Simulation summary

| compound | symmetry | case | theory | ħω_min of the three H normal modes (frozen host) [meV] | H LVM energy (middle of 3 modes, fixed host) [meV] | highest of the three localised-mode energies of hydrogen (frozen host) [meV] |
|---|---|---|---|---|---|---|
| Ta4N5 | #87 | hydrogen interstitial, another low site, H next to 1 N, 1.22 Å from the nearest ideal N site | DFT-r2SCAN | 117 | 117 | 393 |